First-principles data

r²SCAN run on self-trapped-hole peroxide state (q = +2) in low-density amorphous InGaZnO4 (ρ = 5.53 g/cm³), location: within a few Å of O (VBM site), original bonds: Ga 1.95 Å, Zn 1.97 Å, Zn 2.04 Å, Zn 2.08 Å (remark: a learned potential made the glass; not checked against measurements, and a related check on crystals missed; one site in one model; the holes would rather be in the valence band) finished: E_CBM - E(+2/0) = 1.37 eV, E(+2/0) - E_VBM = -0.09 eV